{"formula": "reaction SiH3N(CH3)2* → SiH2N(CH3)2* + H* on Si-terminated MnP-type RhSi(011) (axes b < a < c) precovered with 3.8 CH2CHCH2 per nm²", "case": "slab area 1.58 × 10⁻¹⁴ cm² per cell", "xc": "harmonic transition-state theory on optB88-vdW//rev-vdW-DF2", "remark": "the same calculation in rev-vdW-DF2 missed its lab check on clean surfaces' barriers; the layer rearranges into a higher form than its reference, and a lower one may exist; an adsorbed state may be short-lived; it may split as it lands; the layer has a lower arrangement that the search missed; may be too fast, as any rise to the separated fragments isn't counted", "log10 of the forward rate coefficient in s⁻¹ at 200 °C": 12.9, "log10 of the forward rate coefficient in s⁻¹ at 300 °C": 12.9, "log10 of the forward rate coefficient in s⁻¹ at 400 °C": 13.0}
{"formula": "reaction AlI3* → AlI2* + I* on Al/Sc-terminated Al3Sc(111) precovered with 2.5 (MeCp) per nm²", "case": "slab area 2.03 × 10⁻¹⁴ cm² per cell", "xc": "harmonic transition-state theory on optB88-vdW//rev-vdW-DF2", "remark": "the same calculation in rev-vdW-DF2 missed its lab check on clean surfaces' barriers; the surface itself rearranges; it may split as it lands; may include a further rebuilding of the surface; may be too fast, as any rise to the separated fragments isn't counted", "log10 of the forward rate coefficient in s⁻¹ at 200 °C": 11.6, "log10 of the forward rate coefficient in s⁻¹ at 300 °C": 11.7, "log10 of the forward rate coefficient in s⁻¹ at 400 °C": 11.8}
{"formula": "the reaction Ti(CH3CH(CH3)O)4* → Ti(CH3CH(CH3)O)3* + CH3CH(CH3)O* on Si-terminated C54-TiSi2(111) precovered with 3.3 N(CH3)2 per nm²", "case": "1.82 nm² cell", "xc": "harmonic transition-state theory on optB88-vdW//rev-vdW-DF2", "remark": "the same calculation in rev-vdW-DF2 missed its lab check on clean surfaces' barriers; only an estimate, as no saddle converged; may be too fast, as any rise to the separated fragments isn't counted", "log10 of the forward rate coefficient in s⁻¹ at 200 °C": -10.4, "log10 of the forward rate coefficient in s⁻¹ at 300 °C": -6.8, "log10 of the forward rate coefficient in s⁻¹ at 400 °C": -4.2, "log10 γ (reaction probability per gas-phase collision with the surface, no blocking by the layer, 300 °C)": -15.4}
{"formula": "*CH3CHCH → *CH2CHCH + *H over Ir(100)", "xc": "harmonic transition-state theory on optB88-vdW//rev-vdW-DF2", "remark": "the same calculation in rev-vdW-DF2 missed its lab check on barriers", "log10 of the forward rate coefficient in s⁻¹ at 200 °C": 8.3, "log10 of the forward rate coefficient in s⁻¹ at 300 °C": 9.0, "log10 of the forward rate coefficient in s⁻¹ at 400 °C": 9.5, "common logarithm of the rate constant of the back reaction in s⁻¹ per site, at 300 °C and unit coverages": 3.9}
{"formula": "the reaction cyclo[C(CC)CCHCHCH]* → CCHCHCHCCC* on Al/Ru-terminated RuAl(110)", "xc": "harmonic transition-state theory on r²SCAN+rVV10//rev-vdW-DF2", "remark": "the same calculation in rev-vdW-DF2 missed its lab check on barriers; the slab's lower magnetic state isn't used", "log10 of the forward rate coefficient in s⁻¹ at 200 °C": 2.7, "log10 of the forward rate coefficient in s⁻¹ at 300 °C": 4.7, "log10 of the forward rate coefficient in s⁻¹ at 400 °C": 6.2, "log₁₀ of the backward rate constant kb (s⁻¹) at 300 °C": 5.5}
{"formula": "reaction Ru(C2H5)Cp(CO)2* → Ru(C2H5)(CO)2* + (Cp)* on Ru(10-15) precovered with 11.8 H per nm²", "case": "slab area 1.69 × 10⁻¹⁴ cm² per cell", "xc": "harmonic transition-state theory on RPBE//rev-vdW-DF2", "remark": "the barrier may be too high, as the path starts above the reactants' lowest state; DFT didn't follow the whole path; may be too fast, as any rise to the separated fragments isn't counted; the reactant is unbound in this method, so this means little", "log10 of the forward rate coefficient in s⁻¹ at 200 °C": 0.1, "log10 of the forward rate coefficient in s⁻¹ at 300 °C": 2.3, "log10 of the forward rate coefficient in s⁻¹ at 400 °C": 3.9}
{"formula": "dissociation of adsorbed MoNBr3 into adsorbed MoNBr2 and Br on Mo/N-terminated β-Mo2N(001)", "xc": "harmonic transition-state theory on optB88-vdW//rev-vdW-DF2", "remark": "the same calculation in rev-vdW-DF2 missed its lab check on barriers", "log10 of the forward rate coefficient in s⁻¹ at 200 °C": 12.1, "log10 of the forward rate coefficient in s⁻¹ at 300 °C": 12.2, "log10 of the forward rate coefficient in s⁻¹ at 400 °C": 12.3, "common logarithm of the rate constant of the back reaction in s⁻¹ per site, at 300 °C and unit coverages": 11.2}
{"formula": "bond cleavage in SiH3SiH2SiH2* yielding SiH2SiH2* and SiH3* on the Sc/Si-terminated (010) facet of ScSi (axes chosen so that c < a < b)", "xc": "harmonic transition-state theory on rev-vdW-DF2", "remark": "this method missed its lab check on barriers; an adsorbate has partly split", "log10 of the forward rate coefficient in s⁻¹ at 200 °C": 8.2, "log10 of the forward rate coefficient in s⁻¹ at 300 °C": 9.0, "log10 of the forward rate coefficient in s⁻¹ at 400 °C": 9.5}
{"formula": "dmap(ads) + HCOOH(ads) → Hdmap(ads) + HCOO(ads) on Cu(111)", "case": "Hdmap: 1-dimethylamino-2-propanol, dmap: 1-dimethylamino-2-propoxide", "xc": "harmonic transition-state theory on RPBE//rev-vdW-DF2", "remark": "no saddle, as the path falls straight to the products", "lg(kf/s⁻¹) at 200 °C, site-normalised, unit coverages": 12.3, "lg(kf/s⁻¹) at 300 °C, site-normalised, unit coverages": 12.3, "lg(kf/s⁻¹) at 400 °C, site-normalised, unit coverages": 12.3, "common logarithm of the rate constant of the back reaction in s⁻¹ per site, at 300 °C and unit coverages": 9.4}
{"formula": "reaction Al(CH3CH(CH2)CH3)(acac)* → Al(CH3CH(CH2)CH3)* + acac* on Al-terminated NiAl(100)", "case": "acac: acetylacetonate", "xc": "harmonic transition-state theory on rev-vdW-DF2", "remark": "this method missed its lab check on barriers", "log10 of the forward rate coefficient in s⁻¹ at 200 °C": 3.7, "log10 of the forward rate coefficient in s⁻¹ at 300 °C": 5.4, "log10 of the forward rate coefficient in s⁻¹ at 400 °C": 6.7, "common logarithm of the rate constant of the back reaction in s⁻¹ per site, at 300 °C and unit coverages": 5.3}
{"formula": "elementary step Hf(NH)F* → HfF* + NH* on HfN(100) with mixed Hf/N termination", "xc": "harmonic transition-state theory on r²SCAN+rVV10//rev-vdW-DF2", "remark": "the same calculation in rev-vdW-DF2 missed its lab check on barriers; the saddle has no imaginary mode on a rigid slab", "log10 of the forward rate coefficient in s⁻¹ at 200 °C": -16.0, "log10 of the forward rate coefficient in s⁻¹ at 300 °C": -10.9, "log10 of the forward rate coefficient in s⁻¹ at 400 °C": -7.3, "common logarithm of the rate constant of the back reaction in s⁻¹ per site, at 300 °C and unit coverages": 7.9}
{"formula": "reaction Cu(Me-amd)* → Cu* + Me-amd* on Al/Cu-terminated η2-CuAl(001) (axes b < c < a)", "case": "Me-amd: N,N'-dimethylacetamidinate", "xc": "harmonic transition-state theory on RPBE//rev-vdW-DF2", "log10 of the forward rate coefficient in s⁻¹ at 200 °C": 9.2, "log10 of the forward rate coefficient in s⁻¹ at 300 °C": 9.8, "log10 of the forward rate coefficient in s⁻¹ at 400 °C": 10.2, "common logarithm of the rate constant of the back reaction in s⁻¹ per site, at 300 °C and unit coverages": 5.1, "reactive sticking coefficient at 300 °C (log10)": 0.0}